r2SCAN with semicore states gives an O atom (bonded to 2 Ga and 1 Zn at 1.84 to 2.03 Å) in InGaZnO4 in the amorphous phase (defect-free, quenched sample 8) (remark: such values missed their lab check; a learned potential made the glass) a ¹⁷O quadrupole coupling constant (C_Q) of -3.46 MHz.